Calculated properties

Formula & System & Functional & Remark & Mean bond length ⟨d⟩ between OH and its 2 cation neighbours on the face with negative bound charge [Å] & ⟨q_Bader⟩ for OH coordinated by 2 cations on the negative polar face [e] & Average bond length of H2O coordinated to 1 cation on the negatively polarized surface [Å] & Bader charge averaged over H2O species bonded to 1 cation at the surface with negative bound charge [e] \\
\hline
slab model of the orthorhombic Pca21 HfO2 (101) surface (free-standing, 8 cation layers) & bulk P along [001], HCl surface density of 3 per 36 Å² on each of the two faces & r2SCAN+rVV10 & not checked against measurements; it may have no barrier to the lower form; only metastable & 2.10 & -0.66 & 2.27 & 0.01 \\